DFT results

KBrF4 (space group I4/mcm) | r2SCAN+U | computed direct band gap: 3.83 eV
scheelite-type silver pertechnetate | HSE06 hybrid DFT | computed direct band gap: 3.55 eV | computed fundamental gap including spin–orbit effects: 3.41 eV | ρ: 5.11 g/cm3 | energy above the convex hull of competing phases: -126 meV/atom